First-principles data

Calculations on a neutral Pt-on-Ni antisite defect (Pt_{Ni}) (site 2 of 3) in Ru3PtNi3Ge4 (ruthenium platinum nickel germanide) (P3m1) (33 atoms per supercell, pure elements as reference) with r2SCAN yield an E_form of 0.29 eV.
Calculations on HfTi3V2Si4Ge2 (Pmm2) with r2SCAN yield an electronic density of states near the Fermi level (within about 0.4 eV) of 0.609 states/eV per atom and a highest zone-center phonon frequency of the computed cell of 389.5 cm⁻¹.
Calculations on a neutral Ra interstitial (Ra_{i}) in LiRaFeF6 (lithium radium iron fluoride) (P312) (simulation box of 27 atoms) with PBEsol yield a net μ_spin per cell of 13 μ_B and a highest spin moment of any atom of 3.681 μ_B.
Calculations on NbFe4B2 (niobium iron boride) (Cmmm) with r2SCAN yield an electronic density of states near the Fermi level (within about 0.2 eV) of 0.806 states/eV per atom.
Calculations on the (11-20) surface of Hf2ZrNbN4 (R-3m) (7.9 Å film) with HSE06 yield an electronic density of states near the Fermi level (within about 0.2 eV) of 0.370 states/eV per atom.
With PBEsol, we obtain for a (100) film of FePt8 (about 8 Å thick ({110} on the underlying cubic axes), with Ag for the outermost Pt) a computed VBM–CBM gap of 0.00 eV.
With r2SCAN, we obtain for Br replacing S (Br_{S}) in Y4PSe2S (P2/m) (1/4 substitution) an a-axis length of 6.971 Å, a b of 4.014 Å, a unit-cell parameter c of 7.041 Å, a ⟨d⟩ from the doped site to its 6 NNs of 2.971 Å and a relative change in volume per atom of 1.064 %.
Calculations on NaCl-type CeSb (001) (t_film = 15.7 Å) with r2SCAN yield a vacuum work function of 3.84 eV.